Simulation summary

Task: estimate the r2SCAN+rVV10 result for the (10-17) surface plane of CsYSe2 (#166).
Answer: specific surface energy 0.5 J/m^2

Task: estimate the r2SCANh result for CaHg16Cd15O32 (#12).
Answer: computed E_gap 1.9 eV

Q: What does r²SCAN give for Gd2O3 (#206)?
A: The heat of formation is -3.7 eV per atom.
Experiment gives it a formation enthalpy of -1817.1 kJ/mol (298 K).

Q: What does r²SCAN give for a F_i center in ordered Hf0.5Ti0.5C (#166) (remark: with one C atom pushed out of its site, with the framework broken)?
A: The F–host binding energy for a single guest atom is 1.47 eV.